DFT results

DFT (PBEsol) gives Na6OTe2 (P-3m1) a calculated minimum direct energy gap of 1.427 eV.
DD-RSH-CAM predicts that Sr2NH (strontium nitride hydride) (R3m) (lattice fixed to that of Ba2NH) has a calculated minimum direct energy gap of 3.253 eV.
HSE06 hybrid DFT predicts that LaCuO2 (P63/mmc) (+0.5% biaxial strain in the (0001) plane) has a calculated minimum direct energy gap of 3.950 eV.
r2SCAN meta-GGA predicts that TiZrSr2O6 (C2/m) has a calculated minimum direct energy gap of 3.125 eV.
HSE06 hybrid DFT gives GaPtTa (F-43m) (+1% axial strain in the [110] direction) a calculated minimum direct energy gap of 1.588 eV.
Measurements on LiInS2 (orthorhombic, Pna21) find a band gap of 3.57 eV. HSEsol+SOC predicts that chalcopyrite lithium thioindate has a calculated minimum direct energy gap of 3.255 eV and a directional harmonic mean hole mass ⟨1/m_h*⟩⁻¹ of 0.595 mₑ.
DFT (PBEsol) predicts that SnCaLi2Te2Se2 (Fmm2) has a calculated minimum direct energy gap of 0.821 eV.
M06-SX predicts that RbHS (rubidium hydrosulfide) (Cmcm) (at 3 gigapascals) has a calculated minimum direct energy gap of 4.599 eV.